First-principles data

reaction Rh(acac)* → Rh* + acac* on Rh(111), acac: acetylacetonate by rev-vdW-DF2 (remark: the saddle has no imaginary mode on a rigid slab) → breaking Rh-O bond distance at the TS 2.63 Å, q_Bader(ads) at the TS -0.50 e, ZPE(TS) − ZPE(reactant state) -0.04 eV